First-principles data

LaPd5Al2 in #139 was studied in PET-OMat-S (machine-learned potential) (remark: without LO-TO splitting), where its highest zone-center phonon frequency equals 310 cm⁻¹.
NaInTe2 in #115 was studied in mTASK, where its calculated band gap equals 1.97 eV.
Ba2Ga2Al2Se5S3 in P1 was studied in PET-OMat-S (machine-learned potential), where its shear modulus (Hill average) equals 14.43 GPa, its Young's modulus (Hill average) equals 36.51 GPa, its highest zone-centre vibration of the computed cell equals 439.9 cm⁻¹, its energy of mixing from BaGaAlS4 and BaGaAlSe4 in the P4/nbm structure equals 5.075 meV/atom, its Poisson's ratio (Hill average) equals 0.265 and its longitudinal speed of sound in a polycrystal equals 3.388 km/s.
Within HSE06, Cu2IrMg in #123 is found to have a density of states within about 0.2 eV of the Fermi level of 0.420 states/eV per atom and a mean Fermi velocity of 5.829 10⁵ m/s.